Calculated properties

Si–N bond cleavage by HF together with H3O⁺ in the silicon nitride cluster model Si(OH)3-NHSi(NH2)3 in aqueous solution, 3 further explicit waters, etchant at 1 mol/L, its parts already together, associative path by r2SCAN-D4/SMD//B3LYP-D4 (remark: this method missed its lab check) => Gibbs energy of the product complex relative to the separated reactants (25 °C) -89.7 kJ/mol
titanium silicate model compound SiF3-OTi(OH)3 undergoing Si–O cleavage by HF combined with H3O⁺ in aqueous medium, 3 further explicit waters, etchant at 1 mol/L, its parts already together, associative path by ωB97M-V/SMD//B3LYP-D4 (remark: this method missed its lab check; includes the metal's uptake of water; the metal may hold too few waters; forms with a further bridge, which can be much lower, were left out) => Gibbs energy of the product complex relative to the separated reactants (25 °C) -34.1 kJ/mol
Si-Si bond-breaking attack of NH2O⁻(aq) on the SiH2(OH)-SiH3 cluster model of silicon, 3 further explicit waters, etchant at 1 mol/L, associative path by LC-ωPBE-D3(BJ)/SMD//B3LYP-D4 (remark: this method missed its lab check) => Gibbs energy of the product complex relative to the separated reactants (25 °C) -94.3 kJ/mol
the aqueous cleavage of the Ge-O bond of Ge(OH)3-OSiH3 (a cluster model of SiGe's oxide) by acid hydrolysis with H3O⁺, 4 further explicit waters, etchant at 1 mol/L, associative path by LC-ωPBE-D3(BJ)/SMD//B3LYP-D4 (remark: this method missed its lab check; probably too high, as the hydronium must stay beside the bond) => Gibbs energy of the product complex relative to the separated reactants (25 °C) 36.3 kJ/mol
the aqueous cleavage of the Si-Ge bond of SiH2(GeH3)-GeH3 (a cluster model of SiGe) by F⁻, 1 further explicit water, etchant at 1 mol/L, associative path by LC-ωPBE-D3(BJ)/SMD//B3LYP-D4 (remark: this method missed its lab check; with so few waters the separated reactants lie too high, so the etchant seems too reactive) => Gibbs energy of the product complex relative to the separated reactants (25 °C) -38.2 kJ/mol
the aqueous cleavage of the Si-Si bond of SiHF2-SiH3 (a cluster model of silicon) by water (helped by NH3), 3 further explicit waters, etchant at 1 mol/L, associative path by ωB97M-V/SMD//B3LYP-D4 (remark: this method missed its lab check) => Gibbs energy of the product complex relative to the separated reactants (25 °C) -142.6 kJ/mol
the aqueous cleavage of the Ti-O bond of Ti(OH)3-OTi(OH)3 (a cluster model of TiO2) by HF, no further explicit waters, etchant at 1 mol/L, a path on which the metal first binds the new group by PBE0-D3(BJ)/SMD//B3LYP-D4 (remark: this method missed its lab check; includes the metal's uptake of water; the metal may hold too few waters; forms with a further bridge, which can be much lower, were left out) => Gibbs energy of the product complex relative to the separated reactants (25 °C) -17.0 kJ/mol
reaction in which HF2⁻, accompanied by NH4⁺, splits the Si–N bond of the silicon nitride model fragment Si(OH)3-NHSi(OH)3 in an aqueous medium, 3 further explicit waters, etchant at 1 mol/L, its parts already together, associative path by ωB97M-V/SMD//B3LYP-D4 (remark: this method missed its lab check) => Gibbs energy of the product complex relative to the separated reactants (25 °C) -35.6 kJ/mol
the aqueous cleavage of the Si-O bond of Si(OH)3-OAl(OH)2(H2O) (a cluster model of a silicate of Al) by acid hydrolysis with H3O⁺, 3 further explicit waters, etchant at 1 mol/L, associative path by PBE0-D3(BJ)/SMD//B3LYP-D4 (remark: this method missed its lab check; includes the metal's uptake of water; the metal may hold too few waters; forms with a further bridge, which can be much lower, were left out) => Gibbs energy of the product complex relative to the separated reactants (25 °C) 7.0 kJ/mol
aqueous cleavage of the Si-O bond of Si-OH at a corner of the cube Si8O12, whose other corners bear H (a cluster model of SiO2) by water, 3 further explicit waters, in pure water, associative path by LC-ωPBE-D3(BJ)/SMD//B3LYP-D4 (remark: this method missed its lab check) => Gibbs energy of the product complex relative to the separated reactants (25 °C) 16.8 kJ/mol
HF-mediated splitting of the Ti–O bond in the Ti(OSiH3)2(OH)-OSiH3 cluster model of titanium silicate in aqueous media, 3 further explicit waters, etchant at 1 mol/L, a path on which the metal first binds the new group by PBE0-D3(BJ)/SMD//B3LYP-D4 (remark: this method missed its lab check; includes the metal's uptake of water; the metal may hold too few waters; forms with a further bridge, which can be much lower, were left out) => Gibbs energy of the product complex relative to the separated reactants (25 °C) 6.1 kJ/mol
the aqueous cleavage of the Si-O bond of Si(OH)3-OSi(OH)3 (a cluster model of SiO2) by H3PO4, 2 further explicit waters, etchant at 1 mol/L, associative path by ωB97M-V/SMD//B3LYP-D4 (remark: this method missed its lab check) => Gibbs energy of the product complex relative to the separated reactants (25 °C) 15.5 kJ/mol